Task: estimate the rev-vdW-DF2 result for a 3-atom Co cluster on Si(111), with one CH3 on each top Si atom (lowest form found, unreacted with the surface) (remark: the same calculation in r2SCAN+rVV10 missed its lab check; may include a change of the surface itself; an atom lies within the surface; the lowest form lies wholly beneath the top layer; the flat form isn't level).
Answer: binding energy per atom against isolated adatoms (positive if bound) 0.55 eV, energy to detach one atom as an isolated adatom 1.19 eV, energy per atom relative to the bulk metal 1.01 eV and binding energy per atom against free atoms (positive if bound) 4.16 eV